1. scission of surface-bound RhCl(CO)<sub>2</sub> into surface-bound RhCl(CO) and CO on Rh(100): rev-vdW-DF2 (remark: it probably has a faster way to split) breaking Rh-C bond distance at the TS 2.43 Å, magnitude of the imaginary vibrational wavenumber at the saddle point, slab kept rigid 127 cm⁻¹, Bader charge on the adsorbate in the transition state (net) -0.56 e, E<sub>ZPE</sub>(TS) − E<sub>ZPE</sub>(IS) -0.01 eV